{"formula": "BaSnTe2", "sg": "R-3m", "xc": "PET-OMat-S (machine-learned potential)", "E_f [eV per atom]": -1.0}
{"formula": "AgCdCuGeTe4", "sg": "I-4", "xc": "DFT (LDA)", "E_f [eV per atom]": 0.0}
{"formula": "Ba3O2S7Sc2Zr", "sg": "C2/m", "xc": "MACE-MPA-0 (machine-learned potential)", "E_f [eV per atom]": -2.1}
{"formula": "CuGa2Pd", "sg": "P4/mmm", "xc": "r²SCAN+D3(BJ)-ATM", "E_f [eV per atom]": -0.3}
{"formula": "ScZn2Zr", "sg": "Amm2", "xc": "PET-OMAD-S (machine-learned potential)", "E_f [eV per atom]": -0.3}
{"formula": "anti-CdCl2-type diyttrium carbide", "xc": "optPBE-vdW", "E_f [eV per atom]": -0.4}
{"formula": "Al4AsIn2PSb4", "sg": "Cm", "xc": "MS0", "E_f [eV per atom]": -0.2}
{"formula": "AgGaSSe2Zn", "sg": "P1", "xc": "DFT (LDA)", "remark": "doubtful: it includes the strain energy of another functional's geometry", "E_f [eV per atom]": -0.5}
{"formula": "BaZn3Si", "sg": "I4mm", "xc": "MS0", "E_f [eV per atom]": -0.2}
{"formula": "AgCdCuSe2SiTe2", "sg": "P1", "xc": "hybrid DFT (HSE06)", "E_f [eV per atom]": -0.4}
{"formula": "InGaAl2SbAs3", "sg": "Cm", "xc": "DFT (LDA)", "E_f [eV per atom]": -0.3}
{"formula": "Hf2WC3", "sg": "P-3m1", "xc": "DFT-PBEsol", "E_f [eV per atom]": -0.7}